DFT results

formula & symmetry & case & theory & electronic DOS in a window of about ±0.2 eV centered on the Fermi energy [states/eV per atom] \\
\hline
Cu4Zn (110) surface & I4/m, no. 87 & 12.3 Å thick & PBEsol & 0.321 \\
W3Ag (111) surface & Pm-3m, no. 221 & 9.2 Å thick & PBEsol & 0.936 \\
LaI & P63/mmc & (11-20) surface, 8.0 Å film & PBEsol & 0.901 \\
NbSSe & P6_3mc, no. 186 & two-dimensional crystal, 4-layer slab & PBE+D3(BJ) & 0.901 \\